Simulation summary

Compound, Space group, Theory, Remark, ΔH_mix relative to Mg₂YSi₂ (P4/mmm) and Zn₂YSi₂ (P4/mmm) [meV atom⁻¹]
MgZnYSi2, Pmmm, r2SCAN-L, doubtful: the cell and its end members may not have kept one structure, -14.10